DFT results

| crystal | space group | case | method | lowest Γ-point phonon frequency excluding acoustic modes (imaginary reported as negative) [cm⁻¹] |
|---|---|---|---|---|
| monoclinic Au₃Ag₂ | C2/m | under biaxial strain of +1.2% in the (001) plane | EAM (force field) | 65.02 |
| CoSiSO2 | Pmc21 | at 4 GPa | r2SCAN+rVV10 | 129.9 |